r²SCAN predicts that Pt3ZnB (C2/m) has a Bader volume averaged over Pt sites of 18.1 Å³, a Bader volume averaged over Zn sites of 10.4 Å³ and a Bader volume averaged over B sites of 6.0 Å³.
r²SCAN predicts that ZnAs4 (P21/c) has a Bader volume averaged over Zn sites of 14.5 Å³ and a Bader volume averaged over As sites of 23.9 Å³.
r2SCAN+rVV10 gives NH4HF2 (Pmna) a Bader volume averaged over N sites of 14.9 Å³, a Bader volume averaged over H sites of 2.1 Å³ and a Bader volume averaged over F sites of 16.6 Å³.
r²SCAN predicts that Nb2MoPd (P4/mmm) has a Bader volume averaged over Nb sites of 14.8 Å³, a Bader volume averaged over Mo sites of 17.5 Å³ and a Bader volume averaged over Pd sites of 19.5 Å³.
r2SCAN+rVV10 predicts that CsKCeS3 (C2/c) has a Bader volume averaged over Cs sites of 41.6 Å³, a Bader volume averaged over K sites of 22.3 Å³, a Bader volume averaged over Ce sites of 20.9 Å³ and a Bader volume averaged over S sites of 39.5 Å³.
r²SCAN gives CaAu3Ge2 (C2/m) a Bader volume averaged over Ca sites of 13.2 Å³, a Bader volume averaged over Au sites of 22.7 Å³ and a Bader volume averaged over Ge sites of 18.0 Å³.
r²SCAN predicts that SrY3Co (Pm-3m) has a Bader volume averaged over Sr sites of 26.2 Å³, a Bader volume averaged over Y sites of 29.4 Å³ and a Bader volume averaged over Co sites of 44.5 Å³.
r2SCAN+rVV10 predicts that C16H14N2O (P-1) has a Bader volume averaged over C sites of 10.1 Å³, a Bader volume averaged over H sites of 6.4 Å³, a Bader volume averaged over O sites of 18.0 Å³ and a Bader volume averaged over N sites of 11.9 Å³.
r²SCAN gives IrIn3 (P42/mnm) a Bader volume averaged over Ir sites of 22.6 Å³ and a Bader volume averaged over In sites of 22.4 Å³.
r²SCAN predicts that Y4Ni3Ag (Pmm2) has a Bader volume averaged over Y sites of 17.1 Å³, a Bader volume averaged over Ni sites of 24.2 Å³ and a Bader volume averaged over Ag sites of 27.9 Å³.
r²SCAN gives Cs2EuV4O12 (P4/mmm) a Bader volume averaged over Cs sites of 32.8 Å³, a Bader volume averaged over Eu sites of 16.9 Å³, a Bader volume averaged over V sites of 7.9 Å³ and a Bader volume averaged over O sites of 17.2 Å³.
r²SCAN gives La2Rh4AgSb3 (P-4m2) a Bader volume averaged over La sites of 22.0 Å³, a Bader volume averaged over Rh sites of 20.9 Å³, a Bader volume averaged over Ag sites of 18.3 Å³ and a Bader volume averaged over Sb sites of 22.2 Å³.